DFT results

crystal	space group	functional	result	experimental value
Sc4NiPt2	I4/mmm	r²SCAN	ρ 8.24 g/cm^3; decomposition energy ΔEd (compound minus competing phases) 83 meV atom⁻¹; E_coh 5.46 eV/atom; Fermi-level density of states 0.49 per eV per atom	-
CdPo	F-43m	r2SCAN+rVV10	ρ 7.08 g/cm^3; decomposition energy ΔEd (compound minus competing phases) -179 meV atom⁻¹; E_coh 2.19 eV/atom	density 7.2 g/cm³ (sphalerite)
Sr2GaSbO6	I4/m	r²SCAN	ρ 6.30 g/cm^3; decomposition energy ΔEd (compound minus competing phases) -13 meV atom⁻¹; E_coh 5.07 eV/atom	density 6.22 g/cm³ (tetragonal)
Tl4As2O7	C2/c	r2SCAN+rVV10	ρ 7.88 g/cm^3; decomposition energy ΔEd (compound minus competing phases) 10 meV atom⁻¹; E_coh 3.95 eV/atom	-
RaCaMgAs2	Cmc2_1	r2SCAN+rVV10	ρ 5.06 g/cm^3; decomposition energy ΔEd (compound minus competing phases) -39 meV atom⁻¹; E_coh 3.62 eV/atom	-
Lu2O2S	P-3m1	r²SCAN	ρ 8.95 g/cm^3; decomposition energy ΔEd (compound minus competing phases) -96 meV atom⁻¹; E_coh 6.92 eV/atom	density 9.02 g/cm³ (hexagonal)
HfRhGe	P-62m	r²SCAN	ρ 12.05 g/cm^3; decomposition energy ΔEd (compound minus competing phases) 9 meV atom⁻¹; E_coh 6.18 eV/atom; Fermi-level density of states 0.57 per eV per atom	-
SrInAs	Pnma	r2SCAN+rVV10	ρ 5.31 g/cm^3; decomposition energy ΔEd (compound minus competing phases) 13 meV atom⁻¹; E_coh 3.50 eV/atom; Fermi-level density of states 0.14 per eV per atom	-
stannite Cu2ZnGeTe4	-	r²SCAN	ρ 5.92 g/cm^3; decomposition energy ΔEd (compound minus competing phases) 12 meV atom⁻¹; E_coh 3.01 eV/atom	density 6.067 g/cm³ (stannite, 300 K, X-ray)
BiRuTe	P21/c	r2SCAN+rVV10	ρ 10.39 g/cm^3; decomposition energy ΔEd (compound minus competing phases) -29 meV atom⁻¹; E_coh 4.15 eV/atom	-
La4HfN5	I4	r²SCAN	ρ 7.79 g/cm^3; decomposition energy ΔEd (compound minus competing phases) 25 meV atom⁻¹; E_coh 6.21 eV/atom; Fermi-level density of states 0.21 per eV per atom	-
Cu2MgSiS4	Pmn2_1	r2SCAN+rVV10	ρ 3.46 g/cm^3; decomposition energy ΔEd (compound minus competing phases) 9 meV atom⁻¹; E_coh 4.25 eV/atom	density 3.392 g/cm³ (orthorhombic, from X-ray cell)